formula & symmetry & case & functional & remark & result \\
\hline
Si-H bond of SiH(SiH3)2-H, a model cluster for silicon, oxidized by aqueous H2O2 in the presence of HF & - & concerted oxidation pathway, 3 extra explicit waters, 1 mol L⁻¹ pre-associated etchant & ωB97M-V/SMD//B3LYP-D4 & this method missed its lab check; the change with temperature is unreliable & Gibbs free energy of activation ΔG‡ at 80 °C for the greatest climb from the reactants or any previously reached minimum 155.2 kJ/mol; log10(k_Eyring/s⁻¹) per bond at 80 °C with 1 mol/L pre-associated etchant -10.1 \\
HfO2:Be (Pca2₁, 3.12% cation-site substitution, 1.56% of O sites vacant for charge balance) & - & film orientation (111), biaxial strain +2%, one Hf31BeO63 SQS, switching path: uniform, via Pbcm, oxygen through the cation planes & r²SCAN+rVV10 & this method missed its lab check; real films switch at far lower fields & Ec (intrinsic, max. path slope, forward) 19.7 MV/cm; theoretical intrinsic coercivity from the steepest slope of the polarization-reversal path, backward 18.2 MV/cm \\
free-standing TiO2 in the rutile structure (P42/mnm, (001) slab, thickness = 10 cation layers) & - & 2×2 cell, 2 × (3 O replaced by 2 N) on each face per 84 Å² cell & r²SCAN+rVV10 & not checked against measurements & mid-film cation–anion polar displacement (in-plane magnitude) 0.021 Å; magnitude of the relative cation–anion displacement along the surface normal in the middle of the slab 0.012 Å \\
fluorite CaF2 & - & F_i–Y_Ca center, ground-state structure at each charge state q & DFT-HSE06 & the supercell may bias an open shell's anisotropy; not checked against measurements & minimum principal component of the elastic dipole tensor, charge state +1, Fermi level at the valence band maximum (positive for expansion) 1.9 eV; intermediate principal value of the elastic dipole tensor (positive = expansive) for charge state +1, Fermi level at the VBM 4.4 eV; largest eigenvalue of the defect force-dipole tensor at charge +1, with the Fermi level at the valence band edge (positive when the defect expands the lattice) 4.4 eV \\
t-HfO2 (space group P42/nmc) with 6.25% of the anion sites occupied by S & - & relaxed lattice, Hf32O60S4 simulation cell & DFT-r2SCAN & the same calculation in r2SCAN+rVV10 missed its lab check; the tetragonal cell is distorted, and is tetragonal only on average & energy difference from the polar Pca2_1 phase, E − E(Pca2_1) 44.6 meV per formula unit \\
sphalerite ZnTe & - & Sb_Te, defect charge -1, concentration 1e20 cm⁻³, carrier-phonon scattering not included & PBEsol (partly with r²SCAN force constants) + T-matrix and Boltzmann transport & the same calculation in r2SCAN missed its lab check on dopants that give free carriers; the change in the bonds probably reaches beyond the atoms calculated & κL (300 K, defect mass perturbation only) 21.6 W m⁻¹ K⁻¹ \\
adsorbed In monomer at a type-B step (triangular microfacet) on Au(111) & - & - & r²SCAN+rVV10 & this method missed its lab check on barriers & upper-terrace diffusion barrier (hopping) 0.073 eV; barrier to adatom hopping along the ascending step edge, on the lower terrace side 0.183 eV; Ea for step descent by hopping (initial state at the upper step edge) 0.192 eV; EES (hopping), descent saddle relative to terrace saddle 0.128 eV; energy barrier for an adatom at the upper step edge to descend by exchange with a step-edge atom 0.181 eV; ΔEES for the exchange mechanism, ETS(descent) − ETS(terrace) 0.118 eV \\
SiO2 on Si0.75Ge0.25(001) strained to Si & - & Si atom (bonded to 4 Si at 2.34 to 2.63 Å; 2.1 Å from the defect's centre; 3.5 Å into the Si0.75Ge0.25 from the interface) at a Ge vacancy (charge 0; 2.1 Å into the Si0.75Ge0.25 from the interface) in a stack & HSE06 ΔSCF & atoms' shifts narrowly missed their lab check; one small model of the interface; the alloy is an ordered stand-in; the frozen core made Si's shifts 12% too large in test molecules & Si 2p binding energy minus its average over interior sites of the Si0.75Ge0.25 without the defect -0.43 eV \\
bare bixbyite In2O3(111) & - & Cl atom (bonded to 2 In of the surface) of reacted ZrCl4 (split into Cl3Zr (on In and O) and Cl (on In)), coverage 0.56 per nm² & HSE06 ΔSCF on r²SCAN+rVV10 geometries & its lab check passed, but had no case like this; other products may be lower & Cl 2p3/2 binding energy (referenced to the vacuum level of the adsorbate-free surface, calibrated to one measured line) 203.29 eV \\
CH3* dissociating to CH2* + H* on Al/Cu-terminated η2-CuAl(001) (b < c < a) & - & - & r²SCAN+rVV10//rev-vdW-DF2 & not checked against measurements & energy of reaction with all species adsorbed separately 0.65 eV \\
reactant complex of the gas-phase protolysis Ir(hfac)(CO)2 + N2H4 → Ir(NH2NH)(CO)2 + Hhfac & - & singlet; Hhfac: hexafluoroacetylacetone (enol), hfac: hexafluoroacetylacetonate & PW6B95-D3(BJ)//ωB97X-D3(BJ) & not checked against measurements & enthalpy relative to the separated reactants at 298 K -27.6 kJ/mol \\
zinc-blende GaP & F-43m & Te on P's site next to a vacancy of P, charge +1, spin 1/2, about C1 symmetry, nucleus: P with 4 Ga at 2.35 to 2.38 Å, 2.38 Å from the atom with the most spin & DFT-HSE06 & this charge is never the stable one; the isotropic part lacks core polarization & smallest-magnitude principal value of the ³¹P hyperfine tensor 71.9 MHz; ³¹P A-tensor principal component of second-largest magnitude 75.1 MHz; largest-magnitude principal value of the ³¹P hyperfine tensor 117 MHz \\
intermediate 3 for Si-Ge bond breaking by aqueous F⁻ in the SiGe model cluster SiH2(GeH3)-GeH3 & - & 6 further explicit waters, etchant at 1 mol/L, associative path; at this point: with the bond broken and a new group on the center & ωB97M-V/SMD//B3LYP-D4 & - & IAO charge on the central Si atom 0.94 e; net atomic charge of the leaving Ge from IAO population analysis -0.39 e \\
Si-I & - & Si_i–Bi_Si center, overall spin moment 0 μB when the defect charge is +1, 1 μB when it is 0, metastable arrangement when it is +1 & DD-r²SCAN & it has rearranged away from the named sites; such values missed their lab check & emission FWHM at 0 K for electron capture in charge state +1 0.05 eV; full width at half maximum of the emission band at 0 K for hole capture at charge 0 0.05 eV \\
cubic Y2O3 & Ia-3 & Sn on Y's site, charge -2, spin 1/2, on the Y site with 6 O at a mean 2.28 Å, about C3 symmetry, nucleus: Y with 6 O at 2.25 to 2.32 Å, 5.9 Å from the atom with the most spin, mean of 3 alike & DFT-HSE06 & this charge is never the stable one & Voronoi spin population of the atom 0.001 electrons; d-orbital spin population in the atom's PAW sphere 0.001 electrons \\
Ge(110) slab with H atoms on the remaining surface sites & - & loss peak (mostly the Ge-H stretch of GeH bonded to three Ge; the higher in wavenumber of 2 such) in the infrared difference spectrum (after less before, reacting groups only, field normal to the surface, 20 cm-1 line width) of the step B2H6(g) → BH3* + BH3(g) (at two bonded surface atoms (bare Ge and bare Ge)), cell area 1.4 nm² & r²SCAN+rVV10 & the product may have lower forms & harmonic vibrational frequency 2051 cm^-1 \\
α-quartz SiO2 & P3221 & Ag on Si's site, net spin 1 μB at charge -2 and 0 μB at charge -3, in a metastable form at charge -2 & DFT-r2SCAN & an unsure charge correction & total mass-weighted distortion ΔQ (-2/-3) 11.70 amu^½ Å; ΔR_max between charge states -2 and -3 0.92 Å \\
gaseous BMe3(PH3) & - & name: trimethyl(phosphine)boron & binary-encounter-Bethe (BEB) theory on G0W0 levels//ωB97X-D3(BJ) & not checked against measurements & electron-impact TICS at 100 eV 16.7 Å²; electron-impact TICS at 200 eV 12.8 Å²; electron-impact TICS at 500 eV 7.26 Å²; electron-impact TICS at 1000 eV 4.34 Å² \\
aqueous cleavage of the Si-B bond of SiF3-BH3⁻ (a cluster model of boron-doped silicon) by HF & - & 3 extra explicit H2O, [etchant] = 1 M, associative pathway & ωB97M-V/SMD//B3LYP-D4 & this method missed its lab check & electronic energy of the reactant complex relative to the isolated reactants -19.9 kJ/mol; relative electronic energy of TS1 (Si–F formation and H transfer, separated reactants set to zero) 17.8 kJ/mol; ΔEel (separated reactants → INT1 adduct) 16.4 kJ/mol; electronic energy of the second saddle point (H transfer) relative to the separated-reactant asymptote 73.1 kJ/mol; electronic energy of the second reaction intermediate (adduct) measured from the reactants at infinite separation -70.2 kJ/mol; electronic energy ΔE of the third TS (rupture of the Si–B bond) measured from the isolated reactants -34.6 kJ/mol \\
B-Nb2O5 & C2/c & interstitial Co & DFT-r2SCAN & a lower state may be missing & local magnetic moment on the Co atom in charge state +7, within its PAW sphere 1.28 Bohr magnetons; local magnetic moment on the Co atom in charge state +5, within its PAW sphere 1.13 Bohr magnetons; local magnetic moment on the Co atom in charge state +4, within its PAW sphere 0.74 Bohr magnetons; local magnetic moment on the Co atom in charge state +2, within its PAW sphere 2.58 Bohr magnetons; local magnetic moment on the Co atom in charge state +1, within its PAW sphere 2.06 Bohr magnetons \\
a-InGaZnO4 (cooling rate 270 K/ps) & - & O atom (bonded to 1 In and 3 Zn; 3.99 Å from the defect) at an O vacancy with one H 3.5 Å away (charge -1; as H on metal; the missing O was bonded to 1 In and 3 Zn; the metals nearest to the vacant site are In at 1.6 Å, In at 1.8 Å, Zn at 2.0 Å, Zn at 3.6 Å and In at 3.9 Å) & LAK on r²SCAN geometries & such values missed their lab check; a learned potential made the glass; metals trap two of the electrons, and in HSE06 such forms are almost never as stable as charge +1; includes a lasting rearrangement of the glass & ¹⁷O NMR quadrupolar coupling parameter C_Q 2.01 MHz \\
clean W(110) surface & - & C atom (bonded to O and Co, and to 3 W of the surface; one of 2 alike) of intact adsorbed CoCp(CO)2, θ = 0.88 nm⁻² & r²SCAN on r²SCAN+rVV10 geometries & at best metastable, as a reacted form is lower & Bader atomic charge q(C) in the electronic ground state -0.26 e; Bader atomic charge q(C) in the core-hole final state, hole charge counted -0.77 e; number of electrons gained by the adsorbate on core-hole formation from Bader analysis, which overestimates the charge transfer 1.06 \\
Zn at the CSL interface of Ru(0001) with two graphene layers & - & solute coverage of one atom per 0.82 nm², surface unit cells matched 13:16, relative rotation 13.9°, -1% and -1% strain on graphene & rev-vdW-DF2 & the same calculation in r2SCAN missed its lab check; an idealized interface, with no sites tried inside the graphene & Rice-Wang change in work of separation per solute atom, solute on the Ru fracture surface (negative if embrittling) -0.17 eV \\
amorphous In-Ga-Zn-O (In:Ga:Zn = 1:2:1) & - & O atom (bonded to 1 In and 2 Ga; 3.64 Å from the defect) at interstitial H (charge +1; as a hydroxyl; nearest metals Ga at 2.4 Å, Ga at 2.8 Å, Ga at 2.8 Å, Zn at 2.8 Å and Ga at 2.9 Å) & LAK on r²SCAN geometries & such values missed their lab check; a learned potential made the glass; includes a lasting rearrangement of the glass & ¹⁷O NMR quadrupolar coupling parameter C_Q 4.59 MHz \\